First-principles data

We ran r²SCAN on O1 Pd1 Sc2 in C2/m, #12 and found that its closest Sc–O contact distance is 2.06 Å and its closest Sc–Pd contact distance is 2.71 Å.